Formula  System  Theory  Remark  Stable defect charge with Fermi energy at the valence band top of β-Ga2O3 [e]  Most stable charge state q with Fermi level at the conduction-band minimum of β-Ga2O3 [e]
interstitial H close to the a-SiO2/(-201)-oriented β-Ga2O3 interface  5.2 Å into the β-Ga2O3 from interface 1, bonded to 1 O at charge +1, bonded to 1 Ga at charge -1  TASK  one site in one model; shallow levels aren't counted; its depth differs with its charge  1  -1